When a neutral N vacancy (V_N) in zirconium nitride iodide (space group R-3m, no. 166) (pure-element reservoirs, 24-atom supercell) is calculated with PBE+D3(BJ), the defect formation energy is 3.11 eV.
We ran LDA on a neutral Zn-on-Mg antisite (Zn_Mg) (site 2 of 3) in ordered Mg0.375Zn0.625O (space group Imm2, no. 44) (pure-element reservoirs, 32-atom supercell) (remark: doubtful: it includes the strain energy of another functional's geometry) and found that its defect formation energy is 2.46 eV.
We ran PBEsol on a neutral Ge-on-S antisite (Ge_S) in a sheet of ordered GeS0.5Se0.5 (pure-element reservoirs, 36-atom supercell) and found that its defect formation energy is 2.34 eV.
When a neutral F vacancy (V_F) in indium(III) fluoride (space group R-3c, no. 167) (32-atom supercell, In-rich conditions) is calculated with PBE, the defect formation energy is 1.30 eV.
We ran PBE on the neutral Ga self-interstitial (Ga_i) in ordered In0.5Ga0.5N (space group P-4m2, no. 115) (pure-element reservoirs, 32-atom supercell) (remark: doubtful: it includes the strain energy of another functional's geometry) and found that its defect formation energy is 5.93 eV.
We ran revTPSS on a neutral In vacancy (V_In) (site 2 of 2) in AlGa3In2P6 (space group P1, no. 1) (pure-element reservoirs, 24-atom supercell) (remark: doubtful: it includes the strain energy of another functional's geometry) and found that its defect formation energy is 3.82 eV.
When a neutral H vacancy (2-fold site) in K2PdH4 (space group I4/mmm) (35-atom cell, from the pure elements) is calculated with PBE (remark: doubtful: it includes the strain energy of another functional's geometry), the defect formation energy is 0.25 eV.
When the neutral Y self-interstitial (Y_i) in Cl6LuY (space group P-6, no. 174) (pure-element reservoirs, 24-atom supercell) is calculated with PBEsol (remark: doubtful: it relaxed to a cell whose proportions differ from the given one's by over 8%), the defect formation energy is 2.22 eV.
When a neutral Si-on-Li antisite (Si_Li) (13-fold site) in Li2Si (space group R-3m, no. 166) (24-atom supercell, Si-rich conditions) is calculated with SevenNet-l3i5 (machine-learned potential), the defect formation energy is 0.12 eV.
When a neutral Te-on-S antisite (site 1 of 2) in Cd2STe (space group R3m) (32-atom cell, from the pure elements) is calculated with PBE+D4 (remark: doubtful: it includes the strain energy of another functional's geometry), the defect formation energy is 0.80 eV.
When a neutral Sn-on-Zr antisite (Sn_Zr) in Hf2S10SnZr2 (space group P-3m1, no. 164) (pure-element reservoirs, 45-atom supercell) is calculated with LDA (remark: doubtful: it includes the strain energy of another functional's geometry), the defect formation energy is 4.34 eV.
We ran TPSS on neutral interstitial Li (Li_i) in cubic tungstic oxide (32-atom supercell, W-rich conditions) (remark: doubtful: it includes the strain energy of another functional's geometry) and found that its defect formation energy is -3.12 eV.
We ran PBE on a neutral Ge vacancy (V_Ge) in β-germanium(IV) nitride (space group P63/m, no. 176) (28-atom supercell, N-rich conditions) and found that its defect formation energy is 8.67 eV.
We ran PBEsol on neutral interstitial N (N_i) in C6Yb (space group P63/mmc, no. 194) (56-atom supercell, C-rich conditions) (remark: doubtful) and found that its defect formation energy is 0.28 eV.
When a neutral Zn vacancy (V_Zn) (next to 3 Se and 1 Te) in ordered Hg0.6Zn0.4Se0.2Te0.8 (space group Cm, no. 8) (pure-element reservoirs, 30-atom supercell) is calculated with PBE (remark: doubtful: it includes the strain energy of another functional's geometry), the defect formation energy is 1.53 eV.
We ran r2SCAN+D3(BJ) on a neutral O vacancy (V_O) (next to 4 Al) in Al4O8Sn (space group C2/m, no. 12) (pure-element reservoirs, 39-atom supercell) and found that its defect formation energy is 7.29 eV.
When a neutral Pb-on-Ca antisite (Pb_Ca) in B4C4CaPb (space group I422, no. 97) (pure-element reservoirs, 40-atom supercell) is calculated with PET-MAD-S 1.6 (machine-learned potential), the defect formation energy is 3.73 eV.
We ran LAK on a neutral O vacancy (site 5 of 6) in Pb3ZrTi2O9 (space group Pmm2) (30-atom cell, from the pure elements) (remark: doubtful: it includes the strain energy of another functional's geometry) and found that its defect formation energy is 5.80 eV.
When a neutral In-on-Sb antisite (In_Sb) in zinc-blende indium(III) antimonide (32-atom supercell, Sb-rich conditions) is calculated with LDA, the defect formation energy is 1.15 eV.
We ran PBE+D3(BJ) on neutral interstitial Li (Li_i) in NbS2Se2W (space group P3m1, no. 156) (pure-element reservoirs, 24-atom supercell) and found that its defect formation energy is -2.19 eV.
We ran PBEsol on a neutral Ti-on-Si antisite in C54 TiSi2 (space group Fddd) (36-atom cell, Si-rich) and found that its defect formation energy is 3.15 eV.
We ran SevenNet-l3i5 (machine-learned potential) on a neutral P-on-Ga antisite (P_Ga) (next to 4 P) in ordered GaP0.5As0.5 (space group F-43m, no. 216) (pure-element reservoirs, 32-atom supercell) and found that its defect formation energy is 2.25 eV.
We ran PBEsol on a neutral Sb vacancy in Li2TaSbO6 (space group R3) (40-atom cell, from the pure elements) (remark: doubtful) and found that its defect formation energy is 13.31 eV.
When the neutral vacancy (V_C) in 3R graphite (carbon) (pure-element reservoirs, 32-atom supercell) is calculated with rev-vdW-DF2, the defect formation energy is 7.94 eV. In experiments on C (graphite, P63/mmc), the vacancy formation energy is 7 eV.